Within r2SCAN+rVV10, tetragonal Cu₂GaSnTe₄ (I4̄2m, No. 121) is found to have a DOS-weighted average of E − EF over occupied Sn 5s states of -7.16 eV, a 5p orbital population per Sn atom (occupied states) of 2.0, a 5s orbital population per Te atom (occupied states) of 1.7, a DOS-weighted average of E − EF over occupied Te 5s states of -12.09 eV, a 5p orbital population per Te atom (occupied states) of 4.4 and a DOS-weighted average of E − EF over occupied Te 5p states of -3.62 eV. orthorhombic BaMgSnSb₂ (Cmc2₁, No. 36) was studied in r2SCAN+rVV10, where its DOS-weighted average of E − EF over occupied Sb 5s states equals -9.36 eV, its 5p orbital population per Sb atom (occupied states) equals 4.3 and its DOS-weighted average of E − EF over occupied Sb 5p states equals -2.51 eV. monoclinic Y₆AuSe₂S₃ (C2/m, No. 12) was studied in r²SCAN, where its DOS-weighted average of E − EF over occupied S 3p states equals -5.34 eV. Within r²SCAN, orthorhombic Ag₂SbS₃ (Immm, No. 71) is found to have a DOS-weighted average of E − EF over occupied S 3p states of -3.35 eV. hexagonal Hf₂GeC (P6₃/mmc, No. 194) was studied in r²SCAN, where its DOS-weighted average of E − EF over occupied C 2p states equals -3.77 eV. SrLa2SnC (P4/mmm) was studied in r²SCAN, where its DOS-weighted average of E − EF over occupied Sn 5p states equals -1.31 eV, its 2p orbital population per C atom (occupied states) equals 3.4 and its DOS-weighted average of E − EF over occupied C 2p states equals -1.43 eV. Within r2SCAN+rVV10, rhombohedral GeTe (R3̄m, No. 166) is found to have a DOS-weighted average of E − EF over occupied Te 5p states of -3.61 eV. Within r²SCAN, GaTi2V2S8 (Imm2) is found to have a DOS-weighted average of E − EF over occupied V 3d states of -2.06 eV, a 3p orbital population per S atom (occupied states) of 4.6 and a DOS-weighted average of E − EF over occupied S 3p states of -3.47 eV. monoclinic Zr₂Ta₄C₃As₃ (C2/c, No. 15) was studied in r²SCAN, where its DOS-weighted average of E − EF over occupied As 4s states equals -11.86 eV, its 4p orbital population per As atom (occupied states) equals 3.7 and its DOS-weighted average of E − EF over occupied As 4p states equals -3.89 eV. Within r2SCAN+rVV10, CsGa2Bi2 (I4/mmm) is found to have a DOS-weighted average of E − EF over occupied Bi 6s states of -10.92 eV, a 6p orbital population per Bi atom (occupied states) of 3.5 and a DOS-weighted average of E − EF over occupied Bi 6p states of -2.70 eV. Ag2SnSe3 (Imm2) was studied in r2SCAN+rVV10, where its DOS-weighted average of E − EF over occupied Se 4p states equals -3.31 eV. orthorhombic SrIn₂As (Amm2, No. 38) was studied in r2SCAN+rVV10, where its DOS-weighted average of E − EF over occupied As 4p states equals -2.48 eV. Within r²SCAN, Hf3TiAs4 (P3m1) is found to have a DOS-weighted average of E − EF over occupied As 4p states of -4.10 eV. Within r²SCAN, Na3Pu2VSe6 (C2/m) is found to have a DOS-weighted average of E − EF over occupied Se 4p states of -2.66 eV. Within r2SCAN+rVV10, monoclinic ordered Cs₀.₅Rb₁.₅NpTe₃ (C2/m, No. 12) is found to have a DOS-weighted average of E − EF over occupied Np 5f states of -0.92 eV, a 5s orbital population per Te atom (occupied states) of 1.7, a DOS-weighted average of E − EF over occupied Te 5s states of -10.00 eV, a 5p orbital population per Te atom (occupied states) of 4.7 and a DOS-weighted average of E − EF over occupied Te 5p states of -1.49 eV. Within r2SCAN+rVV10, monoclinic Y₂In₃PaTe₆ (C2/m, No. 12) is found to have a DOS-weighted average of E − EF over occupied Pa 5f states of -0.69 eV, a 5s orbital population per Te atom (occupied states) of 1.7, a DOS-weighted average of E − EF over occupied Te 5s states of -11.97 eV, a 5p orbital population per Te atom (occupied states) of 4.4 and a DOS-weighted average of E − EF over occupied Te 5p states of -3.55 eV. Within r2SCAN+rVV10, La8As3TeSe4 (R-3m) is found to have a DOS-weighted average of E − EF over occupied As 4p states of -2.62 eV, a 5s orbital population per Te atom (occupied states) of 1.5, a DOS-weighted average of E − EF over occupied Te 5s states of -12.12 eV, a 5p orbital population per Te atom (occupied states) of 4.3, a DOS-weighted average of E − EF over occupied Te 5p states of -3.86 eV and a 4p orbital population per Se atom (occupied states) of 4.5. Gd2TeI2 (R-3m) was studied in r2SCAN+rVV10, where its DOS-weighted average of E − EF over occupied Te 5p states equals -4.55 eV, its 5p orbital population per I atom (occupied states) equals 5.2 and its DOS-weighted average of E − EF over occupied I 5p states equals -4.45 eV. Within r²SCAN, YPdAs2 (P4/nmm) is found to have a DOS-weighted average of E − EF over occupied As 4p states of -3.34 eV. orthorhombic GeTe₂ (Ibam, No. 72) was studied in r2SCAN+rVV10, where its DOS-weighted average of E − EF over occupied Te 5p states equals -2.14 eV. Within r2SCAN+rVV10, monoclinic Y₄Bi₂SbSe (P2/m, No. 10) is found to have a DOS-weighted average of E − EF over occupied Sb 5s states of -9.91 eV, a 5p orbital population per Sb atom (occupied states) of 3.9, a DOS-weighted average of E − EF over occupied Sb 5p states of -3.02 eV, a 4p orbital population per Se atom (occupied states) of 4.7 and a DOS-weighted average of E − EF over occupied Se 4p states of -4.81 eV. Within r²SCAN, Y4SiTeS2 (P2/m) is found to have a DOS-weighted average of E − EF over occupied Te 5p states of -4.24 eV, a 3p orbital population per S atom (occupied states) of 4.7 and a DOS-weighted average of E − EF over occupied S 3p states of -5.09 eV. monoclinic NpAsTe (P2₁/m, No. 11) was studied in r2SCAN+rVV10, where its DOS-weighted average of E − EF over occupied As 4p states equals -2.82 eV, its 5s orbital population per Te atom (occupied states) equals 1.6, its DOS-weighted average of E − EF over occupied Te 5s states equals -10.92 eV, its 5p orbital population per Te atom (occupied states) equals 4.2 and its DOS-weighted average of E − EF over occupied Te 5p states equals -2.59 eV. rhombohedral In₃Te₄ (R3̄m, No. 166) was studied in r2SCAN+rVV10, where its DOS-weighted average of E − EF over occupied Te 5p states equals -2.75 eV. monoclinic ordered Pa₃PTe₁.₅S₀.₅ (C2/m, No. 12) was studied in r2SCAN+rVV10, where its DOS-weighted average of E − EF over occupied Te 5s states equals -12.42 eV, its 5p orbital population per Te atom (occupied states) equals 4.0, its DOS-weighted average of E − EF over occupied Te 5p states equals -4.14 eV, its 3p orbital population per S atom (occupied states) equals 3.9 and its DOS-weighted average of E − EF over occupied S 3p states equals -5.52 eV. Within r²SCAN, rhombohedral AuIn₃Sn₂S₈ (R3m, No. 160) is found to have a DOS-weighted average of E − EF over occupied Sn 5s states of -6.99 eV, a 5p orbital population per Sn atom (occupied states) of 1.8, a 3p orbital population per S atom (occupied states) of 4.6 and a DOS-weighted average of E − EF over occupied S 3p states of -3.71 eV. Within r2SCAN+rVV10, LiMnIn4Se8 (R3m) is found to have a DOS-weighted average of E − EF over occupied Se 4p states of -2.66 eV. tetragonal LaMnCuP₂ (I4̄m2, No. 119) was studied in r²SCAN, where its DOS-weighted average of E − EF over occupied Cu 3d states equals -3.42 eV, its 3p orbital population per P atom (occupied states) equals 4.0 and its DOS-weighted average of E − EF over occupied P 3p states equals -3.54 eV. Within r2SCAN+rVV10, trigonal BiAlS₂ (P3m1, No. 156) is found to have a DOS-weighted average of E − EF over occupied S 3p states of -3.78 eV.